[HSE06 hybrid DFT] Ag2TiS3 [#157]: computed Eg = 1.37 eV
[r2SCAN meta-GGA] AgGeAsSe3 (010) surface [#9]: surface energy = 0.23 J/m2
[r2SCAN meta-GGA] CaC6 [#166]: E_form = -0.07 eV per atom
[HSE06+D3] NF3 [#198]: cell volume per atom = 16.9 A^3/atom